Calculations on ordered Mg0.25Zn0.75S0.5Se0.5 (Amm2) with r2SCAN yield a theoretical band gap of 2.35 eV. With HSEsol, we obtain for PbTi2SnO6 (P4mm) (+1.5% biaxial strain in the (110) plane, other dimensions held) a theoretical band gap of 2.02 eV. Calculations on AgInClBr (Amm2) (-1% uniaxial strain along [100]) with LAK yield a theoretical band gap of 1.71 eV. Calculations on Zr3WGe3Si5 (P2) with PBE yield a theoretical band gap of 0.00 eV.